Computed values

Within r²SCAN+rVV10, initially bare 4H-SiC(11-20) after adsorption of 7.5 Br per nm² (periodic surface cell, 1.07 nm² in area) (remark: from a provisional projection) is found to have a pre-modification mean ICOHP of the back bonds to C that survive, at surface Si that becomes bonded to 1 added Br of -8.54 eV and a final-state average ICOHP of the unbroken back bonds to C of surface Si atoms having 1 added Br neighbors of -7.48 eV.